Q: What does MACE-MPA-0 (machine-learned potential) give for ordered Ba$_{0.5}$Sr$_{0.5}$Zr$_{0.5}$Ti$_{0.5}$O$_3$ [P4$_2$/mmc, no. 131]?
A: The Γ-point frequency of the computational cell's topmost phonon branch is 773.5 1/cm and the configurational energy (F-43m ordering taken as zero) is -1.072 meV/atom.

Q: What does MACE-MPA-0 (machine-learned potential) give for LaBiAl$_2$O$_6$ [P4$_2$/mcm, no. 132]?
A: The Γ-point frequency of the computational cell's topmost phonon branch is 698.4 1/cm and the configurational energy (I-42m ordering taken as zero) is 1.277 meV/atom.

Task: estimate the MACE-MPA-0 (machine-learned potential) result for PdFe3 [C2/m] (remark: not the ground state).
Answer: Γ-point frequency of the computational cell's topmost phonon branch 230.9 1/cm

Task: estimate the PBE result for a sheet of CdO (on the lattice of SnO).
Answer: Γ-point frequency of the computational cell's topmost phonon branch 432.0 1/cm

Q: What does PET-OMat-S (machine-learned potential) give for LaIr$_3$GeSi [P6/mmm, no. 191]?
A: The Γ-point frequency of the computational cell's topmost phonon branch is 438.3 1/cm and the configurational energy (P-6m2 ordering taken as zero) is -14.05 meV/atom.

Task: estimate the PET-OMat-S (machine-learned potential) result for NaTaO$_3$ [R3c, no. 161].
Answer: Γ-point frequency of the computational cell's topmost phonon branch 926.2 1/cm

Q: What does PBE give for AgFeO2 [Cmcm] (+3% uniaxial strain along [100], other dimensions held)?
A: The Γ-point frequency of the computational cell's topmost phonon branch is 572.2 1/cm, the maximum spin magnetic moment on a single atom is 3.655 Bohr magnetons and the E$_{strained}$ − E$_{unstrained}$ is 5.878 meV/atom.

Task: estimate the PBEsol result for AgNaO [P4/mmm, no. 123].
Answer: Γ-point frequency of the computational cell's topmost phonon branch 618.6 1/cm, VRH shear modulus G 34.66 GPa, Young's modulus E in the Hill approximation 87.90 GPa, VRH Poisson's ratio 0.268, longitudinal wave velocity of the polycrystalline aggregate 4.545 km s⁻¹ and transverse elastic wave velocity in the polycrystal 2.559 km s⁻¹